Computed values

We ran rev-vdW-DF2 on the band of the O-H stretch of weakly hydrogen-bonded OH bonded to Si (the higher in wavenumber of 2 such; one mode per cell) at the reacting site before the step Ga-O-H* + HfCl4 → Ga-O-HfCl3* + HCl (earlier: GaMe3 binds at O-H and loses Me as CH4, then H2O replaces the grafted group's Me with OH, releasing CH4 (twice)) on α-cristobalite SiO2(101) with a single-silanol density of 4.9 nm⁻² (1.6 nm² supercell) (remark: not checked against measurements) and found that its surface-normal component of the infrared intensity per cell is 2.5 km/mol.